First-principles data

Within PBEsol, BaCaGe4S10 in P1 is found to have an average volume per atom of 22.2 Å3/atom.